[r2SCAN molecular dynamics] bare a-HfO2 modified by 2:1 F-for-O replacement (10.0/nm²), recoil ejection of HfF from the surface, kick along the outward normal to the group HfF as a whole with ligands that it shared with its neighbours, which has 3 Hf-O, 2 Hf-F and 1 F-Hf bonds to the surface and whose Hf lies 3.39 Å below the highest atom, 1.19 nm² cell at 0 K, one trajectory after a recoil of 18.36 eV, the departing fragment being the kicked atoms with any ligands that hung on them, less any that have broken away (remark: may be off, as the trajectory didn't conserve energy well; a learned potential made the glass): decelerating force on the departing fragment at 13.82 fs = 6.58 eV/Å, decelerating force on the departing fragment at 25.42 fs = 7.70 eV/Å, decelerating force on the departing fragment at 41.31 fs = 6.58 eV/Å, decelerating force on the departing fragment at 60.59 fs = 2.59 eV/Å, decelerating force on the departing fragment at 80.94 fs = 2.53 eV/Å, decelerating force on the departing fragment at 102.47 fs = 3.88 eV/Å